Crystal	Symmetry	Case	Theory	Result
BaSr<sub>2</sub>Hg<sub>4</sub>	#71	-1.5% biaxial strain in the (001) plane	PET-OMat-S (machine-learned potential)	ΔE vs. the undeformed cell 1.829 meV atom⁻¹; average in-plane stress (σ<sub>xx</sub> + σ<sub>yy</sub>)/2 (tensile > 0) -0.582 GPa
UCuSn	P63/mmc	+2% biaxial strain in the (0001) plane	CHGNet 0.3.0 (machine-learned potential)	ΔE vs. the undeformed cell 1.589 meV atom⁻¹; average in-plane stress (σ<sub>xx</sub> + σ<sub>yy</sub>)/2 (tensile > 0) 1.097 GPa
beta-MnB	-	+0.75% biaxial strain in the (010) plane	SevenNet-0 (machine-learned potential)	ΔE vs. the undeformed cell 0.837 meV atom⁻¹; average in-plane stress (σ<sub>xx</sub> + σ<sub>yy</sub>)/2 (tensile > 0) 2.115 GPa
Y<sub>3</sub>Sc<sub>2</sub>SiTe<sub>5</sub>	#12	+1.6% biaxial strain in the (010) plane	PET-OMat-S (machine-learned potential)	ΔE vs. the undeformed cell 5.053 meV atom⁻¹; average in-plane stress (σ<sub>xx</sub> + σ<sub>yy</sub>)/2 (tensile > 0) 1.661 GPa
Cu<sub>7</sub>Sn<sub>3</sub>	#12	+1.5% uniaxial strain along [001]	PET-OMat-S (machine-learned potential)	ΔE vs. the undeformed cell 0.331 meV atom⁻¹; σ<sub>uniaxial</sub> (tensile > 0) 0.416 GPa
In<sub>2</sub>Ga<sub>4</sub>TeS<sub>3</sub>Se<sub>2</sub>	#8	+3% shear strain between [010] and [001]	PET-OMAD-S+D3(BJ) (machine-learned potential)	ΔE vs. the undeformed cell 0.594 meV atom⁻¹; shear stress σ<sub>s</sub> 0.257 GPa
Cd<sub>6</sub>S<sub>2</sub>Se<sub>3</sub>Te	#8	-1.6% biaxial strain in the (001) plane	GGA-PBEsol	ΔE vs. the undeformed cell 2.773 meV atom⁻¹; average in-plane stress (σ<sub>xx</sub> + σ<sub>yy</sub>)/2 (tensile > 0) -0.978 GPa
SnPtO<sub>4</sub>	#65	+1.5% biaxial strain in the (100) plane	mBEEF	ΔE vs. the undeformed cell 8.030 meV atom⁻¹; average in-plane stress (σ<sub>xx</sub> + σ<sub>yy</sub>)/2 (tensile > 0) 8.426 GPa